Simulation summary

a-InGaZnO4 model prepared by cooling at 270 K/ps, In atom (neighbours O at 2.11, 2.19, 2.21, 2.23 and 2.41 Å; H at 1.76 Å; nearest metal Ga at 3.01 Å; 1.76 Å from the defect) at interstitial H (charge -1; as H on metal; nearest metals In at 1.8 Å, In at 2.8 Å, Zn at 3.1 Å, Ga at 3.1 Å and Zn at 3.3 Å)
functional: LAK on r2SCAN geometries
remark: such values missed their lab check, which had only other elements; a learned potential made the glass; usually not the lowest form at this charge
¹¹⁵In quadrupolar coupling constant C_Q: -318 MHz
electric field gradient asymmetry parameter: 0.21